Calculated properties

[GGA-PBEsol] ordered Ga0.6Al0.4As (P1), neutral vacant Al site (site 1 of 2), 30-atom cell (remark: doubtful): net spin moment of the cell = 1 μB
[PBE+D3(BJ)] Ga4SSe2Te (P3m1), neutral Ga-on-Se antisite defect (site 1 of 2), 32-atom cell (remark: doubtful: the moment doesn't fit the electron count, so bands are partly filled on this k-mesh): net spin moment of the cell = 0.778 μB, largest spin moment on one atom = 0.111 μB